DFT results

| Crystal | System | Theory | Remark | Result |
|---|---|---|---|---|
| CH3CH2I* → CH3CHI* + H* on Ru(0001) at a DMPD precoverage of 1.3 nm⁻² | 1.59 nm² cell, dmpd: 2,4-dimethylpentadienyl | rev-vdW-DF2 | not checked against measurements | reaction energy with each species adsorbed separately 0.00 eV |
| decomposition of surface-bound CH3C(CH3)NCHCH to surface-bound CH3C(CH3)N and C2H2 on aluminum-terminated Ni2Al3(10-11) | - | r2SCAN+rVV10//rev-vdW-DF2 | not checked against measurements | reaction energy with each species adsorbed separately -1.13 eV |
| SiF2I_ads → SiF2_ads + I_ads on silicon-terminated Mo5Si3(110) | - | optB88-vdW//rev-vdW-DF2 | not checked against measurements | reaction energy with each species adsorbed separately -1.02 eV |
| H2O* → OH* + H* on Mo(110) precovered with 6.2 I/nm² | A = 1.12 nm² | optB88-vdW//rev-vdW-DF2 | not checked against measurements | reaction energy with each species adsorbed separately -1.12 eV |
| the reaction (Cp)* → CHCHCHCHCH* on Al-terminated NiAl(100) | - | optB88-vdW//rev-vdW-DF2 | not checked against measurements | reaction energy with each species adsorbed separately 0.05 eV |
| (2×1) Ge(100) with one fluorine atom chemisorbed on each atom of the surface dimers | etch step (*Ge)GeF3 + F2(g) → *GeF + GeF4(g) (F2 breaking the last Ge-Ge back bond; once the site has reacted with 2 F2), in-plane cell area of 1.28 nm² | r2SCAN+rVV10 | not checked against measurements; may include the relief of strain in an etched pit | energy of the separated products relative to the separated reactants -5.21 eV |
| non-crystalline SiOₓ of composition x = 1.75 (Si40O70 cell) | reaction Si-O + HBr → Si-Br + H-O of one molecule with one Si-O bond, one site chosen for a low TS energy: bond length 1.65 Å, Si under attack bound to 3 O and 1 Si, departing O bound to 2 Si, ∠Si–O–Si = 135° | r2SCAN on r2SCAN+rVV10 geometries | the same calculation in r2SCAN+rVV10 missed its lab check on reaction energies; the glass is a bond-switching model | product-state energy with the free molecule plus empty glass as the zero of energy (negative = more stable) 0.14 eV |
| the reaction Zr(N(CH3)2)3(Cp)* → Zr(CH3NCH2)(N(CH3)2)2(Cp)* + H* on Al-terminated D023-ZrAl3(110) | - | optB88-vdW//rev-vdW-DF2 | this method puts whole depositions too far uphill | reaction energy with each species adsorbed separately -0.60 eV |
| amorphous SiO2 with a surface OH concentration of 4.1 per nm² | reaction O-H* + O-SiI3* → (O)2SiI2* + HI (later ligand exchange; following O-H* + SiI4 → O-SiI3* + HI; the grafted Si is bonded to one O of the surface), surface supercell of 1.45 nm² | ωB97M-V//r2SCAN+rVV10 | not checked against measurements; one patch of a glass that a learned potential made | reaction energy with products at infinite separation 0.33 eV; reaction energy ΔE before by-product desorption, products adsorbed -0.01 eV; desorption energy of the volatile product 0.34 eV |
| Si0.5Ge0.5(100)-(2×1), with one Cl on each dimer atom | etch step (*Ge)GeCl3 + HCl(g) → *GeH + GeCl4(g) (HCl breaking the last Ge-Ge back bond; once the site has reacted with 2 Cl2), at the Ge that starts bonded to Cl at 2.17, Cl at 2.17, Cl at 2.18 and Ge at 2.57 Å, whose 2.57 Å bond breaks, 1.22 nm² cell | RPBE//r2SCAN+rVV10 | not checked against measurements; includes the strain of a crowded layer; may include the relief of strain in an etched pit; one random arrangement of the alloy | energy of the separated products relative to the separated reactants -2.86 eV; adsorbed product complex energy with respect to the isolated reactants -2.70 eV; E_des of the gaseous product -0.15 eV |
| surface reaction cyclo[CH(O)CHCHCHCHCH](ads) → cyclo[CCHCHCH(O)CHCH](ads) + H(ads) on Ir(100) | - | optB88-vdW//rev-vdW-DF2 | not checked against measurements | reaction energy with each species adsorbed separately 0.03 eV |
| reaction Ti(N(CH3)2)2Cl2* + Si* → Ti(N(CH3)2)2Cl* + SiCl* on Si/Ti-terminated Ti5Si3(0001) | - | optB88-vdW//rev-vdW-DF2 | this method puts whole depositions too far uphill; the program warned about an electronic state | reaction energy with each species adsorbed separately 0.17 eV |
| a-Si2N2O (1.7 NH2 nm⁻², 3.4 OH nm⁻², 3.4 NH nm⁻²) | etch step (*O)SiF3 + HF(g) + HF(g) → *OH + HF(g) + SiF4(g) (HF breaking the last Si-O back bond, with a second HF as the proton's relay; once the site has reacted with 2 HF; the site also has a dative bond to *NH2), the Si whose 1.77 Å bond is severed, initially bonded to F (1.64, 1.64, 1.67 Å), N (1.75 Å) and O (1.77 Å), simulation cell of 1.18 nm² | rev-vdW-DF2//r2SCAN+rVV10 | not checked against measurements; one patch of a glass that a learned potential made; one site of one small amorphous model; the reference surface relaxed to a lower form; the surface is metastable, as it has a lower form | reaction energy from separated reactants to separated products at the most favorable site found -0.45 eV |
| amorphous Si3N4 with 4.3 F and 4.3 NH per nm² | etch step (*N)SiF3 + CH3F(g) → *N(CH3) + SiF4(g) (CH3F breaking the last Si-N back bond; once the site has reacted with 2 HF), at the Si that starts bonded to F at 1.57, F at 1.58, F at 1.58 and N at 1.67 Å, whose 1.67 Å bond breaks, 1.16 nm² cell | RPBE//r2SCAN+rVV10 | not checked against measurements; its edge-sharing tetrahedra may be unusually reactive; one patch of a glass that a learned potential made; one site of one small amorphous model; the surface is metastable, as it has a lower form | energy of the separated products relative to the separated reactants -0.83 eV; adsorbed product complex energy with respect to the isolated reactants -0.70 eV; E_des of the gaseous product -0.13 eV |
| organosilicate glass (SiCOH) in porous form (methyl:Si = 2:3, cell formula Si27C18O45H54) | reaction Si-O + H2S → Si-SH + H-O of one molecule with one Si-O bond, lowest value found among bonds of this type | rev-vdW-DF2 on r2SCAN+rVV10 geometries | the same calculation in r2SCAN+rVV10 missed its lab check on reaction energies; the glass is a bond-switching model | product-state energy with the free molecule plus empty glass as the zero of energy (negative = more stable) 0.11 eV |
| the reaction SiI3CH3* → CH3* + SiI3* on Si-terminated C49-TiSi2(021) (axes a < c < b) | - | r2SCAN+rVV10//rev-vdW-DF2 | not checked against measurements; the surface itself rearranges; an adsorbate has partly split | reaction energy with each species adsorbed separately -1.32 eV |
| otherwise uncovered (110) surface of GaAs | reaction CH3* + H* → CH4(g) (recombinative desorption) at two bonded surface atoms (Ga-CH3 and N-H), surface supercell of 1.35 nm² | HSE06-D3(BJ)//r2SCAN+rVV10 | not checked against measurements | reaction energy with products at infinite separation 0.99 eV; reaction energy ΔE before by-product desorption, products adsorbed 0.76 eV; desorption energy of the volatile product 0.23 eV |
| hydroxylated monoclinic HfO2(-111) with 2.3×10¹⁴ cm⁻² terminal and 2.3×10¹⁴ cm⁻² bridging OH groups | reaction O-Hf(NMe2)3* + OH → O-Hf(NMe2)2(OH)* + NMe2 (ligand's substitution by a radical; following O-H* + Hf(NMe2)4 → O-Hf(NMe2)3* + HNMe2; the grafted Hf is bonded to two O of the surface), surface supercell of 1.31 nm² | RPBE//r2SCAN+rVV10 | not checked against measurements | overall reaction energy, from separated reactants to separated products -2.57 eV |
| the reaction Cu(hfac)(vtms)* + H* → Cu(vtms)* + Hhfac* on Al/Cu-terminated θ-CuAl2(101) | Hhfac: hexafluoroacetylacetone (enol), hfac: hexafluoroacetylacetonate, vtms: vinyltrimethylsilane, SiC5H12 | r2SCAN+rVV10//rev-vdW-DF2 | this method puts whole depositions too far uphill | reaction energy with each species adsorbed separately -0.51 eV |
| RuAl(110) with 1.0 Cl per nm² on its terrace | etch step *Ru + *Cl → RuCl(g) (the Ru is an adatom, and takes Cl from the terrace), 1.00 nm² cell | rev-vdW-DF2//r2SCAN+rVV10 | not checked against measurements; its electronic state is in doubt; r2SCAN+rVV10's magnetism here may be an artefact | E_rxn to the adsorbed product state -0.29 eV |
| reaction Al(CH3CH(CH2)CH3)Cl* → Al(CH3CH(CH2)CH3)* + Cl* on Al/Cu-terminated η2-CuAl(001) (axes b < c < a) | - | optB88-vdW//rev-vdW-DF2 | this method puts whole depositions too far uphill | reaction energy with each species adsorbed separately 0.08 eV |
| clean SrO-terminated (001) surface of tetragonal SrTiO3 | etch step COF2(g) → COF (on 1 O and 2 Sr) + F (on 3 Sr and 1 Ti), with the surface's Ti-O, Sr-O and Sr-O parted (COF2 breaking its C-F bond), cell area 1.21 nm² | RPBE//r2SCAN+rVV10 | not checked against measurements | E(product) − E(separated reactants) -3.43 eV |
| dissociation of adsorbed CH2CH(O)CCH into adsorbed CHCCH(CH)O and H on Rh(100) | - | r2SCAN+rVV10//rev-vdW-DF2 | not checked against measurements | reaction energy with each species adsorbed separately -0.08 eV |
| dissociation of adsorbed CH3C(C)NH2 into adsorbed CH2C(C)NH2 and H on the Co/Si-terminated CoSi2(110) surface | - | RPBE//rev-vdW-DF2 | not checked against measurements | reaction energy with each species adsorbed separately 0.98 eV |